DFT results

1. gas-phase reaction HfH(NMe2)3 → Hf(NMe2)3 + H: PBE0-D3(BJ) d(Hf-H) to the leaving ligand in the reactant 1.872 Å, Σ(Wiberg-Mayer bond orders) to the leaving ligand 0.78, relaxed force constant of the bond that breaks 151 N/m, QTAIM charge of the leaving ligand in the reactant -0.61 e, non-ZPE-corrected dissociation energy to fragments in their unrelaxed geometries 349 kJ mol⁻¹